First-principles data

With ωB97M-V//ωB97X-D3(BJ), we obtain for dissociative electron attachment to gas-phase GeH3I yielding H⁻ and GeH2I (remark: not checked against measurements) a thermochemical threshold at 0 K of 2.64 eV.

Calculations on AlN (wurtzite), In content 16.7% and Y content 16.7% of cation sites (stress-free, one quasi-random Al32In8Y8N48 cell, single domain) with DFT-LDA (remark: the same calculation in r2SCAN+rVV10 missed its lab check) yield a piezoelectric coefficient d33 of 10.6 pm/V, a piezoelectric coefficient d31 of -4.7 pm/V, a piezoelectric coefficient d15 of -5.8 pm/V and a d33,f piezo coefficient of a clamped thin film (c-axis direction) of 6.50 pm/V.

With r2SCAN meta-GGA, we obtain for As at the O position in wurtzite beryllium oxide (remark: the spin is unsure) an As local moment for q = +3 (PAW sphere) of 0.82 μB, an As local moment for q = +2 (PAW sphere) of 1.20 μB, an As local moment for q = +1 (PAW sphere) of 0.78 μB and an As local moment for q = 0 (PAW sphere) of 0.38 μB.

Calculations on NEt3 adsorbed on amorphous Si3N4 with 4.3 NH2 and 4.3 NH per nm² (coverage 0.86 per nm², intact) with RPBE-D3//r²SCAN+rVV10 (remark: not checked against measurements; one small patch, and a learned potential made the glass; the surface is metastable, as it has a lower form) yield an energy of adsorption, negative when adsorption is favorable of -0.71 eV.

With r²SCAN+rVV10, we obtain for the band of the Si-O stretch of OH bonded to Hf and Si (one mode per cell) at the reacting site before the step O-H* + O-HfCl3* → (O)2HfCl2* + HCl (earlier: HfCl4 binds at O-H and loses Cl as HCl) on amorphous SiO2 with a surface OH density of 4.1 nm⁻² (1.5 nm² cell) (remark: not checked against measurements; one small patch, and a learned potential made the glass) a surface-normal component of the infrared intensity per cell of 12 km/mol.

With optB88-vdW//rev-vdW-DF2, we obtain for CH3C(C)C(CH2)CH3 on Ru(10-15) (remark: the same calculation in rev-vdW-DF2 missed its lab check) a formation energy w.r.t. CH4(g) + H2(g) of 3.45 eV.

With HSE06 hybrid DFT, we obtain for interstitial N in HfZrO4 (Cmmm) (remark: a lower state may be missing; a charge may not be stable; this method missed its lab check on levels) a zero-phonon energy for electron capture at a centre of charge 0 of 3.19 eV, a lattice relaxation energy for electron capture by the 0 charge state of 2.17 eV, an emission peak energy for radiative electron capture in charge state 0 of 1.02 eV and a full width at half maximum of the emission band at 300 K for electron capture at charge 0 of 0.91 eV.

With r²SCAN+rVV10, we obtain for tetragonal HfO2 (P42/nmc) with cation sites 12.5% occupied by Mo and 6.25% vacant as charge compensation (stress-free, one quasi-random Hf26Mo4O64 cell) (remark: the tetragonal cell is distorted, and is tetragonal only on average) a Bader charge of Mo (average) of 2.85 e, a Bader charge of Hf (average) of 2.74 e and a Bader charge of O (average) of -1.29 e.

Calculations on the fragmentation of surface-bound MoO(NH2) into surface-bound MoO and NH2 on the (001) face of beta-Mo2N terminated by molybdenum and nitrogen with RPBE//rev-vdW-DF2 (remark: this method puts whole depositions too far uphill) yield a ΔE_rxn (species adsorbed separately) of 1.22 eV.

Calculations on WCl2_ads → WCl_ads + Cl_ads on silicon-terminated tetragonal WSi2(112) with RPBE//rev-vdW-DF2 (remark: this method puts whole depositions too far uphill) yield a ΔE_rxn (species adsorbed separately) of -0.55 eV.

With rev-vdW-DF2, we obtain for an ordered monolayer of the phosphonic acid C11H25O3P (R-PO(OH)2 → RPO3H* + H*, R = undecyl, H* on a surface anion) on bare monoclinic HfO2(-111) substrate (4.58 molecules per nm², 2 per cell) (remark: not checked against measurements; a proton has passed between the heads, so the equation gives their average form) a reaction energy per molecule relative to the uncoated surface and gas-phase molecules (negative = favorable) of -3.43 eV and an area-normalized reaction energy with respect to the uncoated substrate and the vapor (negative values favorable) of -15.7 eV/nm².

Calculations on wz-AlN with a cation-site In concentration of 16.7% ((0001) film at +3% biaxial strain, one quasi-random Al40In8N48 cell, uniform polarization reversal through the layered hexagonal structure) with r²SCAN+rVV10 yield a mean anion displacement relative to the cations of 1.107 Å and a path-averaged effective charge of an anion of -3.05 e.

With PBEsol + Boltzmann transport with a constant mean free path, we obtain for IrSb (P63/mmc) (r2SCAN structure) (remark: the same calculation in r2SCAN missed its lab check; the lattice has imaginary phonons at 295 K in one or more functionals; a component's sign depends on the scattering that is assumed) a 295 K ordinary Hall coeff. (low field, B along a, − for electrons, + for holes) of -0.411 ×10⁻¹⁰ m³/C, a RH (ordinary, B → 0, B ∥ c, T = 295 K, negative if electron-like) of 0.992 ×10⁻¹⁰ m³/C and an ordinary Hall coefficient R0 in the weak-field limit at 295 K, averaged over directions (negative for electron-like carriers) of 0.056 ×10⁻¹⁰ m³/C.

Calculations on SiBr3Cl(ads) → SiBr2Cl(ads) + Br(ads) on C54-TiSi2(131) (Si/Ti termination, a < b < c) with optB88-vdW//rev-vdW-DF2 (remark: the same calculation in rev-vdW-DF2 missed its lab check; it probably has a faster way to split; no saddle, as the path falls straight to the products; a reactant or product has no intact minimum) yield a top of the proposed energy profile, with the gas-phase reactant as the zero of energy of -1.27 eV.

With r2SCAN meta-GGA, we obtain for an O atom (bonded to 2 In and 1 Ga; 2.98 Å from the defect) at an O vacancy (charge 0; the missing O was bonded to 2 In and 1 Ga; nearest metals In at 1.5 Å, In at 2.0 Å, Ga at 2.9 Å, Ga at 3.2 Å and In at 3.2 Å) in low-density non-crystalline InGaZnO4 (mass density 5.53 g/cm³) (remark: such values missed their lab check; a learned potential made the glass) a NQCC C_Q for ¹⁷O of 5.81 MHz and a quadrupolar asymmetry parameter ηQ of 0.17.

Calculations on B in place of one Si atom 4.2 Å below the Si-terminated TaSi2(10-12) surface with BEEF-vdW on rescaled rev-vdW-DF2 geometries (remark: the same calculation in rev-vdW-DF2 missed its lab check on pure metals) yield a substitutional incorporation energy (B source: gaseous BH3 minus 3/2 H2, Si sink: crystalline Si) of 0.62 eV.

With r²SCAN with semicore states, we obtain for an O atom (bonded to 3 In and 1 Ga at 1.98 to 2.45 Å) in amorphous In-Ga-Zn-O (In:Ga:Zn = 3:1:1) (defect-free, quenched sample 2) (remark: such values missed their lab check; a learned potential made the glass) a NQCC C_Q for ¹⁷O of -1.49 MHz.

Calculations on Hf(NEtMe)4 adsorbed on Si0.5Ge0.5(100)-(2×1), with one H on each dimer atom (coverage 0.41 per nm², intact) with RPBE-D3//r²SCAN+rVV10 (remark: not checked against measurements; one random arrangement of the alloy) yield an energy of adsorption, negative when adsorption is favorable of -0.69 eV.

Calculations on the gas-phase dissociative electron attachment e⁻ + In(OiPr)3 → In(OiPr)2 + OiPr⁻ with PBE0-D3(BJ)//ωB97X-D3(BJ) (remark: not checked against measurements) yield a thermochemical threshold at 0 K of 1.24 eV.

With ωB97M-V//ωB97X-D3(BJ), we obtain for gaseous YH(OEt)2 (name: diethoxohydridoyttrium) a H 1s contribution to the hole orbital after ionisation without geometry relaxation of 66 %, an O 2p contribution to the hole orbital after ionisation without geometry relaxation of 12 %, an Y 5s contribution to the hole orbital after ionisation without geometry relaxation of 11 %, an Y 4d contribution to the hole orbital after ionisation without geometry relaxation of 5 %, a residual weight of the vertically ionized orbital after projecting out the occupied free-atom shells of 4 % and a root-mean-square radius of the orbital emptied on vertical ionisation of 1.8 Å.

With r²SCAN + Landauer transport, we obtain for a C11b MoSi2 bicrystal with Ta-for-Mo substitution at its (112)[1-10] symmetric tilt boundary (1.22 solute atoms per nm²) (remark: this method missed its lab check on pure metals' clean boundaries; may not be converged; sensitive to the cell, as the crystal has few channels) a ΔγGB (specific resistance change from the clean GB) of 6.1 fΩ m², an ASR (area-specific resistance) of 20.9 fΩ m², a mean electron reflection probability of 73.1 % and a ballistic Landauer conductance per unit area of 0.03492 ×10¹⁵ S/m².

Calculations on SnO2 (P42/mnm) with Sb on 2.08% of the Sn sites (5.7×10²⁰ cm⁻³) (periodic array of neutral dopants, at the undoped r2SCAN lattice, no spin-orbit coupling) with r2SCAN meta-GGA (remark: not checked against measurements) yield an EF − E_CBM of 0.890 eV.

Calculations on the gas-phase reaction AuMe3(PMe3) → AuMe2(PMe3) + Me with a collision-limit estimate on PBE0-D3(BJ) (remark: not checked against measurements) yield an upper limit of log10 k∞ (k∞ in s⁻¹) at 200 °C of -6.7, an upper limit of log10 k∞ (k∞ in s⁻¹) at 300 °C of -2.2 and an upper limit of log10 k∞ (k∞ in s⁻¹) at 400 °C of 1.0.

Calculations on an intermediate in the gas-phase exchange of ligands between HfF4 and AlI3 to give HfF3I and AlFI2 (singlet, with both the old and the new bonds, off the path) with PW6B95-D3(BJ)//ωB97X-D3(BJ) (remark: not checked against measurements) yield an enthalpy at 298 K with respect to the infinitely separated reactants of -122.5 kJ/mol.

Calculations on a Pt interstitial in anatase (titanium dioxide) with DD-RSH-CAM (remark: a lower state may be missing; an unsure finite-size correction; the carriers may be the host's own; a charge may not be stable; this method missed its lab check on levels) yield a zero-phonon energy for electron capture at a centre of charge +5 of 4.01 eV, a lattice relaxation energy for electron capture by the +5 charge state of 1.08 eV, an average phonon energy ⟨ħω⟩ for electron trapping at a defect of charge +5 of 68 meV, a lower bound on the electron–phonon coupling strength (Huang–Rhys S) for electron capture at defect charge +5 of 15.7, a classical electron capture barrier for charge state +5 of 2.00 eV and an emission peak energy for radiative electron capture in charge state +5 of 2.93 eV.

With ωB97M-V//ωB97X-D3(BJ), we obtain for gaseous HCOOH (name: formic acid) an IP_vert of 11.44 eV and an adiabatic ionisation potential (AIP) of 11.14 eV.

Calculations on solid CH3BCl5NSi (SMILES CN(B(Cl)Cl)[Si](Cl)(Cl)Cl) (molecular crystal, space group P21/m, 2 formula units per primitive cell) with r²SCAN+rVV10//rev-vdW-DF2 (remark: the same calculation in rev-vdW-DF2 missed its lab check on differences between like compounds) yield a ΔE_sub (static, no vibrations) of 81.9 kJ/mol and a ΔH_sub(298 K) of 77.1 kJ/mol.

Calculations on a single Ni atom inserted into an amorphous SiN:H network with 20 at.% H (charge 0, mean over cells' lowest sites) with r2SCAN meta-GGA (remark: the glass is a bond-switching model) yield an atoms-in-molecules (AIM) charge on Ni of -0.08 e and a total magnetic moment of 0 μB.

With transition-state theory on ωB97M-V//PBE0-D3(BJ), we obtain for the gas-phase reaction ZnF2 + NH3 → ZnF(NH2) + HF (remark: not checked against measurements; the saddle lies below the separated products; the reactants first form a complex; the barrier from the reactants' complex may be much higher) a log10 of the pseudo-first-order rate constant in s⁻¹ at 100 Pa of co-reactant and 200 °C of 3.4, a log10 of the pseudo-first-order rate constant in s⁻¹ at 100 Pa of co-reactant and 300 °C of 4.1 and a log10 of the pseudo-first-order rate constant in s⁻¹ at 100 Pa of co-reactant and 400 °C of 4.1.

Calculations on the gas-phase dissociative electron attachment e⁻ + TaMeCl3 → TaCl3⁻ + CH3 with PBE0-D3(BJ)//ωB97X-D3(BJ) (remark: not checked against measurements; a ground state's spin is unsure) yield a thermochemical threshold at 0 K of 1.46 eV.

With rev-vdW-DF2//r²SCAN+rVV10, we obtain for the reaction Hf* + 4 F* + NH3(g) → Hf vacancy + HfF4(NH3)(g) at a top Hf atom (originally bonded to 6 F) on amorphous HfF4 (1.39 nm² cell) (remark: not checked against measurements; one site of one small amorphous model) a ΔE_rxn per atom removed (overall reaction) of 1.24 eV.

Calculations on CH3C* → CH3* + C* on Al-terminated γ-TiAl(110) with RPBE//rev-vdW-DF2 yield an activation barrier relative to the adsorbed reactant of 1.33 eV.